Simulation summary

crystal & symmetry & method & result & measured \\
\hline
hexagonal Nb3AsTe3 & P6_3/m & DFT (r2SCAN) & volumetric mass density 7.16 g/cc; decomposition energy ΔEd (compound minus competing phases) -13 meV atom⁻¹; cohesive energy 4.78 eV/atom; D(EF) 0.35 per eV per atom & - \\
LiLa2Ni4Ge3 & P-4m2 & DFT (r2SCAN) & volumetric mass density 7.23 g/cc; decomposition energy ΔEd (compound minus competing phases) 5 meV atom⁻¹; cohesive energy 4.56 eV/atom; D(EF) 0.71 per eV per atom & - \\
tetragonal YIn2Sn & P4/mmm & DFT (r2SCAN) & volumetric mass density 7.24 g/cc; decomposition energy ΔEd (compound minus competing phases) 13 meV atom⁻¹; cohesive energy 3.54 eV/atom; D(EF) 0.42 per eV per atom & - \\
hexagonal SrAu4Zn6 & P-6m2 & DFT (r2SCAN) & volumetric mass density 10.52 g/cc; decomposition energy ΔEd (compound minus competing phases) 18 meV atom⁻¹; cohesive energy 2.57 eV/atom; D(EF) 0.40 per eV per atom & - \\
tetragonal Hf5Te4 & I4/m & DFT (r2SCAN) & volumetric mass density 10.69 g/cc; decomposition energy ΔEd (compound minus competing phases) 27 meV atom⁻¹; cohesive energy 5.26 eV/atom; D(EF) 0.58 per eV per atom & - \\
tetragonal TiSi2O6 & P4_2/mnm & DFT (r2SCAN) & volumetric mass density 4.27 g/cc; decomposition energy ΔEd (compound minus competing phases) 170 meV atom⁻¹; cohesive energy 6.40 eV/atom & - \\
trigonal Rb2SnAs2O6 & P-3m1 & r2SCAN+rVV10 & volumetric mass density 4.97 g/cc; decomposition energy ΔEd (compound minus competing phases) 14 meV atom⁻¹; cohesive energy 4.32 eV/atom & - \\
cubic CaIn5O8 & F-43m & DFT (r2SCAN) & volumetric mass density 6.18 g/cc; decomposition energy ΔEd (compound minus competing phases) 56 meV atom⁻¹; cohesive energy 4.59 eV/atom; D(EF) 0.09 per eV per atom & - \\
tetragonal Ti2Cu3 & I4/mmm & DFT (r2SCAN) & volumetric mass density 6.97 g/cc; decomposition energy ΔEd (compound minus competing phases) 40 meV atom⁻¹; cohesive energy 4.31 eV/atom; D(EF) 0.53 per eV per atom & - \\
tetragonal Ta3Mn2 & I4/mmm & DFT (r2SCAN) & volumetric mass density 14.51 g/cc; decomposition energy ΔEd (compound minus competing phases) 11 meV atom⁻¹; cohesive energy 6.16 eV/atom; D(EF) 0.28 per eV per atom & - \\
orthorhombic YSe5 & Cmcm & r2SCAN+D4 & volumetric mass density 4.82 g/cc; decomposition energy ΔEd (compound minus competing phases) 179 meV atom⁻¹; D(EF) 0.54 per eV per atom & - \\
monoclinic Lu2ZrO5 & C2/c & DFT (r2SCAN) & volumetric mass density 7.84 g/cc; decomposition energy ΔEd (compound minus competing phases) 68 meV atom⁻¹; cohesive energy 7.29 eV/atom & - \\
tetragonal Mg2Ni4C & I4_1/amd & DFT (r2SCAN) & volumetric mass density 6.05 g/cc; decomposition energy ΔEd (compound minus competing phases) 40 meV atom⁻¹; cohesive energy 4.36 eV/atom; D(EF) 0.53 per eV per atom & - \\
orthorhombic Hf8RuTe6 & Pmmn & DFT (r2SCAN) & volumetric mass density 10.04 g/cc; decomposition energy ΔEd (compound minus competing phases) 32 meV atom⁻¹; cohesive energy 5.47 eV/atom; D(EF) 0.45 per eV per atom & - \\
rhombohedral ScTaC & R-3m & DFT (r2SCAN) & volumetric mass density 8.63 g/cc; decomposition energy ΔEd (compound minus competing phases) -15 meV atom⁻¹; D(EF) 0.37 per eV per atom & - \\
RaBaDy4O8 & Pmc21 & PBE0 & volumetric mass density 8.59 g/cc; decomposition energy ΔEd (compound minus competing phases) 6 meV atom⁻¹ & - \\
trigonal Zr2N & P-31m & DFT (r2SCAN) & volumetric mass density 6.79 g/cc; decomposition energy ΔEd (compound minus competing phases) 55 meV atom⁻¹; cohesive energy 6.72 eV/atom; D(EF) 0.74 per eV per atom & - \\
tetragonal ordered AgIn0.5Ga0.5Te2 & I-4 & DFT (r2SCAN) & volumetric mass density 5.84 g/cc; decomposition energy ΔEd (compound minus competing phases) 1 meV atom⁻¹; cohesive energy 2.86 eV/atom & - \\
KBaSb & P-62m & r2SCAN+rVV10 & volumetric mass density 4.11 g/cc; decomposition energy ΔEd (compound minus competing phases) 60 meV atom⁻¹; cohesive energy 2.95 eV/atom & - \\
tetragonal CuGaGeTe4 & I-4 & DFT (r2SCAN) & volumetric mass density 5.74 g/cc; decomposition energy ΔEd (compound minus competing phases) -6 meV atom⁻¹; cohesive energy 3.04 eV/atom & - \\
TlYTe4 & P4/nbm & DFT (r2SCAN) & volumetric mass density 6.57 g/cc; decomposition energy ΔEd (compound minus competing phases) 17 meV atom⁻¹; cohesive energy 3.37 eV/atom & - \\
orthorhombic LiBa4Bi3O11 & Amm2 & r2SCAN+rVV10 & volumetric mass density 7.10 g/cc; decomposition energy ΔEd (compound minus competing phases) 68 meV atom⁻¹; cohesive energy 4.68 eV/atom; D(EF) 0.01 per eV per atom & - \\
monoclinic Sn2OF5 & C2/m & DFT (r2SCAN) & volumetric mass density 5.05 g/cc; decomposition energy ΔEd (compound minus competing phases) -17 meV atom⁻¹; cohesive energy 4.21 eV/atom & - \\
rhombohedral ZnInAsSe & R3m & r2SCAN+rVV10 & volumetric mass density 5.44 g/cc; decomposition energy ΔEd (compound minus competing phases) 49 meV atom⁻¹; cohesive energy 3.06 eV/atom & - \\
rhombohedral Ir4Cu & R-3m & DFT (r2SCAN) & volumetric mass density 20.08 g/cc; decomposition energy ΔEd (compound minus competing phases) 32 meV atom⁻¹; cohesive energy 6.42 eV/atom; D(EF) 0.84 per eV per atom & - \\
hexagonal Sr5Sn3 & P6_3/mcm & DFT (r2SCAN) & volumetric mass density 4.25 g/cc; decomposition energy ΔEd (compound minus competing phases) 76 meV atom⁻¹; cohesive energy 3.03 eV/atom; D(EF) 0.66 per eV per atom & - \\
rhombohedral AuSbF6 & R-3 & DFT (r2SCAN) & volumetric mass density 5.58 g/cc; decomposition energy ΔEd (compound minus competing phases) 61 meV atom⁻¹; cohesive energy 3.36 eV/atom & - \\
full-Heusler ScNi2Sn & - & r2SCAN+rVV10 & volumetric mass density 7.88 g/cc; decomposition energy ΔEd (compound minus competing phases) -2 meV atom⁻¹; cohesive energy 4.93 eV/atom; D(EF) 0.56 per eV per atom & - \\
MnP-type NiSi & Pnma & DFT (PBEsol) & volumetric mass density 6.11 g/cc; decomposition energy ΔEd (compound minus competing phases) -41 meV atom⁻¹; D(EF) 0.25 per eV per atom & density 5.86 g/cm³ (B31 (MnP type)) \\
tetragonal Pt2Si & I4/mmm & DFT (r2SCAN) & volumetric mass density 14.94 g/cc; decomposition energy ΔEd (compound minus competing phases) -75 meV atom⁻¹; D(EF) 0.24 per eV per atom & density 15.196 g/cm³ (α, ZrH2 type, at 34 at.% Si, X-ray density) \\
orthorhombic Zr2Co2Zn & Immm & r2SCAN+rVV10 & volumetric mass density 7.74 g/cc; decomposition energy ΔEd (compound minus competing phases) 41 meV atom⁻¹; cohesive energy 5.00 eV/atom; D(EF) 0.58 per eV per atom & - \\
monoclinic AgMg2InSe4 & Cm & DFT (r2SCAN) & volumetric mass density 4.49 g/cc; decomposition energy ΔEd (compound minus competing phases) 26 meV atom⁻¹; cohesive energy 3.33 eV/atom & - \\